With PBEsol on HSE06 geometries, we obtain for P on Si's site next to P on Si's site in HfSiO4 (I41/amd) (charge -1, spin 1/2, about C1 symmetry, nucleus: Hf with 8 O at 2.11 to 2.34 Å, 3.78 Å from the atom with the most spin) (remark: this charge is never the stable one; the isotropic part lacks core polarization) a Hf-177 isotropic HFCC of 14.2 MHz and an axial part (A∥ − A_iso)/2 of the ¹⁷⁷Hf hyperfine tensor of 1.45 MHz.
Calculations on a Hf–Zn defect pair (Hf_In–Zn_In) in bixbyite In₂O₃ (No. 206) (charge +1, spin 1/2, on the In site with 6 O at a mean 2.19 Å and the In site with 6 O at a mean 2.19 Å, about C1 symmetry, nucleus: Hf with 6 O at 2.04 to 2.20 Å, part of the defect, 5.07 Å from the atom with the most spin) with DD-PBE0 on HSE06 geometries (remark: a lower, rearranged state exists; the isotropic part lacks core polarization) yield a Hf-177 isotropic HFCC of -0.31 MHz and an axial part (A∥ − A_iso)/2 of the ¹⁷⁷Hf hyperfine tensor of 0.05 MHz.
Calculations on Os on Hf's site in monoclinic HfO2 (P21/c) (charge -1, spin 1/2, about C1 symmetry, nucleus: Hf with 7 O at 2.03 to 2.26 Å, 3.33 Å from the atom with the most spin) with PBEsol on HSE06 geometries (remark: hardly checked against measurements for such a metal; the isotropic part lacks core polarization) yield a Hf-177 isotropic HFCC of 16.7 MHz and an axial part (A∥ − A_iso)/2 of the ¹⁷⁷Hf hyperfine tensor of 0.73 MHz.
Calculations on a W–O defect pair (W_Hf–Oᵢ) in HfZrO₄ (No. 7) (polar orthorhombic phase, Hf and Zr in alternate (001) planes, charge -2, spin 1, about C1 symmetry, nucleus: Hf with 7 O at 2.05 to 2.24 Å, 3.5 Å from the atom with the most spin) with r²SCAN on HSE06 geometries (remark: hardly checked against measurements for such a metal; the isotropic part lacks core polarization) yield a Hf-177 isotropic HFCC of 11.0 MHz and an axial part (A∥ − A_iso)/2 of the ¹⁷⁷Hf hyperfine tensor of 0.39 MHz.
With PBEsol on HSE06 geometries, we obtain for a C–Hf defect pair (C_N–Hf_Al) in w-AlN (charge +1, spin 1/2, about C3v symmetry, nucleus: Hf with 3 N at 2.02 to 2.03 Å and 1 C at 2.09 Å, part of the defect, 2.09 Å from the atom with the most spin) (remark: the isotropic part lacks core polarization) a Hf-177 isotropic HFCC of 287 MHz and an axial part (A∥ − A_iso)/2 of the ¹⁷⁷Hf hyperfine tensor of 21.6 MHz.